DFT results

silicon-rich hydrogenated amorphous silicon nitride (SiN:H) with 13% H (modelled as Si52N56H16), reaction Si-H + NH3 → Si-NH2 + H2 of one molecule with one Si-H bond, lowest found in a search over such bonds | PBE0-D3(BJ) on r²SCAN+rVV10 geometries (remark: barely checked against measurements; the glass is a bond-switching model; probably about 0.2 eV too low, to judge by coupled cluster on molecules) | barrier height ΔE‡ relative to the infinitely separated molecule and glass: 0.68 eV
amorphous-phase Si2N2O, reaction Si-N + HCl → Si-Cl + H-N of one molecule with one Si-N bond, lowest identified by screening such bonds | r²SCAN+rVV10 (remark: barely checked against measurements; a learned potential made the glass; probably about 0.2 eV too low, to judge by coupled cluster on molecules; the molecule may have easier ways to react; the attacked bond doesn't fully break) | barrier height ΔE‡ relative to the infinitely separated molecule and glass: 0.37 eV
organosilicate glass (SiCOH) with one methyl group to each Si (modelled as Si22C22O33H66), reaction Si-CH3 + CH3OH → Si-OCH3 + CH4 of one molecule with one Si-CH3 bond, mean over 3 typical bonds | r²SCAN+rVV10 (remark: barely checked against measurements; the glass is a bond-switching model; probably about 0.2 eV too low, to judge by coupled cluster on molecules) | barrier height ΔE‡ relative to the infinitely separated molecule and glass: 1.86 eV | E_TS − E(lowest state of the molecule beside the bond): 2.07 eV
phosphosilicate glass (PSG) with P:Si = 1:8 (Si32P4O74 model), reaction Si-O + CH3OH → Si-OCH3 + H-O of one molecule with one Si-O bond, one bond chosen as representative, 1.61 Å long, coordination 4 O at the attacked Si and 2 Si at the leaving O, angle at that O 132° | r²SCAN on r²SCAN+rVV10 geometries (remark: barely checked against measurements; the glass is a bond-switching model; probably about 0.2 eV too low, to judge by coupled cluster on molecules) | barrier height ΔE‡ relative to the infinitely separated molecule and glass: 2.09 eV | E_TS − E(lowest state of the molecule beside the bond): 2.35 eV
amorphous GeSe2, reaction Ge-Se + H2O → Ge-OH + H-Se of one molecule with one Ge-Se bond, at one 2.39 Å bond picked as typical, with the attacked Ge bonded to 4 Se, and the leaving Se to 2 Ge at an angle of 78° to the bond | r²SCAN on r²SCAN+rVV10 geometries (remark: barely checked against measurements; a learned potential made the glass; probably about 0.2 eV too low, to judge by coupled cluster on molecules; the highest of 2 saddles) | barrier height ΔE‡ relative to the infinitely separated molecule and glass: 1.28 eV | E_TS − E(lowest state of the molecule beside the bond): 1.52 eV
OSG (SiCOH) with one methyl group per three Si atoms (modeled as Si30C10O55H30), reaction Si-O + HBr → Si-Br + H-O of one molecule with one Si-O bond, one bond selected for low E_TS, r = 1.62 Å, CN(attacked Si) = 4 O, CN(leaving O) = 2 Si, θ(Si–O–Si) = 122° | r²SCAN on r²SCAN+rVV10 geometries (remark: barely checked against measurements; the glass is a bond-switching model; probably about 0.2 eV too low, to judge by coupled cluster on molecules; the attacked bond doesn't fully break) | barrier height ΔE‡ relative to the infinitely separated molecule and glass: 0.93 eV | E_TS − E(lowest state of the molecule beside the bond): 1.15 eV
amorphous-phase GeSe, reaction Ge-Ge + H2S → Ge-SH + H-Ge of one molecule with one Ge-Ge bond, d(Ge–Ge) = 2.6 Å for a single typical bond, attacked Ge: 3 Se, 1 Ge, leaving Ge: 2 Se, 1 Ge, at 94/103° to the bond | r²SCAN+rVV10 (remark: barely checked against measurements; a learned potential made the glass; probably about 0.2 eV too low, to judge by coupled cluster on molecules; the attacked bond doesn't fully break) | barrier height ΔE‡ relative to the infinitely separated molecule and glass: 1.88 eV
borophosphosilicate glass with a 3:2:14 molar ratio of boron to phosphorus to silicon (model composition Si28B6P4O75), reaction Si-O + CH3OH → Si-OCH3 + H-O of one molecule with one Si-O bond, at one 1.66 Å bond in a linkage with Si–O–P angle 123°, chosen for a low saddle-point energy, nearest neighbours 4 O for the attacked Si and 1 P plus 1 Si for the leaving O | rev-vdW-DF2 on r²SCAN+rVV10 geometries (remark: barely checked against measurements; the glass is a bond-switching model; other bonds change too; probably about 0.2 eV too low, to judge by coupled cluster on molecules; includes a lasting rearrangement of the glass; a higher saddle may lie on the way) | barrier height ΔE‡ relative to the infinitely separated molecule and glass: 0.06 eV
amorphous MgSiO3, reaction Mg-O + NH3 → Mg-NH2 + H-O of one molecule with one Mg-O bond, at one 2.19 Å bond picked as typical, with the attacked Mg bonded to 6 O, and the leaving O to 1 Si and 3 Mg at angles of 90°, 90° and 99° to the bond | r²SCAN on r²SCAN+rVV10 geometries (remark: barely checked against measurements; a learned potential made the glass; other bonds change too; probably about 0.2 eV too low, to judge by coupled cluster on molecules; the search is unsure in glasses with a metal; leaves out any barrier to the bond's final parting; a higher saddle may lie on the way) | barrier height ΔE‡ relative to the infinitely separated molecule and glass: 2.21 eV
Si0.5Ge0.5(100)-(2×1) with its dimer atoms each bearing one Cl, etch step (*Si)GeCl3 + Cl(g) → *Si• + GeCl4(g) (Cl• breaking the last Ge-Si back bond, from the Ge side; once the site has reacted with 2 Cl2), Ge site with initial d(Ge–Cl) = 2.17, 2.17, 2.17 Å and d(Ge–Si) = 2.52 Å, 1.22 nm² supercell | HSE06-D3(BJ)//r²SCAN+rVV10 (remark: this method missed its lab check on barriers; includes the strain of a crowded layer; one random arrangement of the alloy; semilocal DFT tends to lower or remove radicals' barriers; without the halogen atom's spin-orbit coupling) | saddle-point energy relative to the separated reactants: 0.17 eV
amorphous SiO2 of low density, reaction Si-O + H2 → Si-H + H-O of one molecule with one Si-O bond, at one 1.61 Å bond picked as typical, with the attacked Si bonded to 4 O, and the leaving O to 2 Si at an angle of 125° to the bond | rev-vdW-DF2 on r²SCAN+rVV10 geometries (remark: barely checked against measurements; the glass is a bond-switching model; probably about 0.2 eV too low, to judge by coupled cluster on molecules; leaves out any barrier to the bond's final parting) | barrier height ΔE‡ relative to the infinitely separated molecule and glass: 2.52 eV | E_TS − E(lowest state of the molecule beside the bond): 2.55 eV
a-SiC:H with 42 at.% H (modeled as Si40C44H60), reaction Si-C + HCl → Si-Cl + H-C of one molecule with one Si-C bond, selected Si–C bond, r = 1.88 Å, low TS energy, Si (attacked) bound to 3 C and 1 Si, C (leaving) bound to 2 H and 2 Si at 111°, 111° and 112° to the bond | r²SCAN on r²SCAN+rVV10 geometries (remark: barely checked against measurements; the glass is a bond-switching model; probably about 0.2 eV too low, to judge by coupled cluster on molecules) | barrier height ΔE‡ relative to the infinitely separated molecule and glass: 0.98 eV | E_TS − E(lowest state of the molecule beside the bond): 1.04 eV
SiOₓ (amorphous, x = 1.75, cell formula Si40O70), reaction Si-O + H2 → Si-H + H-O of one molecule with one Si-O bond, for a single 1.65 Å bond selected for its low transition-state energy, attacked Si coordinated by 3 O and 1 Si, leaving O by 2 Si, Si–O–Si angle 135° | rev-vdW-DF2 on r²SCAN+rVV10 geometries (remark: barely checked against measurements; the glass is a bond-switching model; probably about 0.2 eV too low, to judge by coupled cluster on molecules) | barrier height ΔE‡ relative to the infinitely separated molecule and glass: 1.87 eV | E_TS − E(lowest state of the molecule beside the bond): 1.98 eV
amorphous CaMgSi2O6, reaction Mg-O + NH3 → Mg-NH2 + H-O of one molecule with one Mg-O bond, at one 2.1 Å bond picked for a low transition state, with the attacked Mg bonded to 5 O, and the leaving O to 1 Si, 2 Mg and 1 Ca at angles of 94°, 96° and 163° to the bond | r²SCAN on r²SCAN+rVV10 geometries (remark: barely checked against measurements; a learned potential made the glass; other bonds change too; probably about 0.2 eV too low, to judge by coupled cluster on molecules; the search is unsure in glasses with a metal) | barrier height ΔE‡ relative to the infinitely separated molecule and glass: 1.09 eV | E_TS − E(lowest state of the molecule beside the bond): 1.30 eV
amorphous-phase TeO2, reaction Te-O + H2O → Te-OH + H-O of one molecule with one Te-O bond, one bond chosen as representative, 1.86 Å long, coordination 4 O at the attacked Te and 2 Te at the leaving O, angle at that O 156° | PBE0-D3(BJ) on r²SCAN+rVV10 geometries (remark: barely checked against measurements; a learned potential made the glass; other bonds change too; probably about 0.2 eV too low, to judge by coupled cluster on molecules) | barrier height ΔE‡ relative to the infinitely separated molecule and glass: 1.31 eV | E_TS − E(lowest state of the molecule beside the bond): 1.72 eV
amorphous-phase Si4O5N2, reaction Si-O + H2 → Si-H + H-O of one molecule with one Si-O bond, at one Si–O bond (1.69 Å) chosen for its low-lying transition state, where the attacked Si has 3 N and 1 O neighbors and the leaving O has 2 Si neighbors and a bond angle of 94° | rev-vdW-DF2 on r²SCAN+rVV10 geometries (remark: barely checked against measurements; a learned potential made the glass; other bonds change too; probably about 0.2 eV too low, to judge by coupled cluster on molecules) | barrier height ΔE‡ relative to the infinitely separated molecule and glass: 1.51 eV | E_TS − E(lowest state of the molecule beside the bond): 1.54 eV